r2SCAN predicts that orthorhombic Ir3Nb3Rh2 (#47) has a nearest neighbours (Nb–Ir) of 2.72 Å and a nearest neighbours (Nb–Rh) of 2.75 Å. r²SCAN+rVV10 predicts that CaHf8S16 (P-3m1) has a nearest neighbours (Hf–S) of 2.50 Å and a nearest neighbours (Ca–S) of 2.81 Å. r²SCAN+rVV10 predicts that C12H38B4N2O6 (P-1) has a nearest neighbours (H–N) of 1.02 Å, a nearest neighbours (C–H) of 1.10 Å, a nearest neighbours (H–B) of 1.20 Å and a nearest neighbours (C–O) of 1.41 Å. r2SCAN predicts that LaYPd6 (P4/mmm) has a nearest neighbours (Pd–Pd) of 2.89 Å, a nearest neighbours (Y–Pd) of 2.89 Å and a nearest neighbours (La–Pd) of 2.94 Å. r²SCAN+U predicts that KSr2PuO6 (P21/c) has a nearest neighbours (Pu–O) of 1.98 Å, a nearest neighbours (Sr–O) of 2.49 Å and a nearest neighbours (K–O) of 2.54 Å. r2SCAN gives Zr4GeC3 (P63/mmc) a nearest neighbours (Zr–C) of 2.27 Å and a nearest neighbours (Zr–Ge) of 2.89 Å. r²SCAN+rVV10 predicts that orthorhombic RuSe8Ta3 (#44) has a nearest neighbours (Ru–Se) of 2.51 Å and a nearest neighbours (Ta–Se) of 2.56 Å. r²SCAN+rVV10 gives Sr8P2N3 (C2/m) a nearest neighbours (Sr–N) of 2.56 Å and a nearest neighbours (Sr–P) of 3.04 Å. r2SCAN predicts that cubic TaVW2 (#225) has a nearest neighbours (Ta–W) of 2.73 Å and a nearest neighbours (V–W) of 2.73 Å. r2SCAN gives monoclinic Ag4Cl3F2 (#15) a nearest neighbours (Ag–F) of 2.20 Å and a nearest neighbours (Ag–Cl) of 2.50 Å. r2SCAN gives orthorhombic BaGa2Si2 (#63) a nearest neighbours (Si–Si) of 2.41 Å, a nearest neighbours (Ga–Si) of 2.51 Å and a nearest neighbours (Ba–Si) of 3.30 Å. r²SCAN+U gives Rb3LiPu2O9 (P-3m1) a nearest neighbours (Pu–O) of 1.92 Å, a nearest neighbours (Li–O) of 2.35 Å and a nearest neighbours (Rb–O) of 2.97 Å.